crystal  symmetry  system  method  remark  change in zinc 2p binding energy from its perfect-crystal value [eV]
InGaZnO4  P2/m  interstitial O next to interstitial O, Ga and Zn ordered in rows, charge -2, on the O site with 2 Ga at 1.89 to 1.90 Å and 2 Zn at 1.99 to 2.34 Å, atom: Zn with 6 O at 1.98 to 2.48 Å, 2.1 Å from the defect  PBEsol ΔSCF on r²SCAN geometries  such values missed their lab check, which had only other elements  -0.88